First-principles data

1. Ti4NbN4 in I4/m, No. 87, (100) slab, film 13.3 angstroms in thickness: HSE03 workfunction 2.79 eV